Computed values

Q: What does HSE06 hybrid DFT give for Sr on W's site in WO3 [P21/c]?
A: The nearest-neighbour Sr–O distance, charge state +4 is 2.39 Å, the off-center displacement of Sr (charge state +4) is 0.41 Å, the nearest-neighbour Sr–O distance, charge state +2 is 2.32 Å, the off-center displacement of Sr (charge state +2) is 0.38 Å, the nearest-neighbour Sr–O distance, charge state 0 is 2.31 Å and the off-center displacement of Sr (charge state 0) is 0.32 Å.